{"compound": "monoclinic HfO2", "space_group": "P21/c", "system": "Sr on Hf's site next to Ta on Hf's site, charge -2, spin 1/2, about C1 symmetry, nucleus: Sr with 7 O at 2.28 to 2.47 Å, part of the defect, 3.32 Å from the atom with the most spin", "method": "r2SCAN on HSE06 geometries", "remark": "the isotropic part lacks core polarization", "isotropic ⁸⁷Sr hyperfine coupling constant [MHz]": 0.15, "dipolar hyperfine coupling constant T of ⁸⁷Sr (A∥ = a_iso + 2T) [MHz]": -0.10}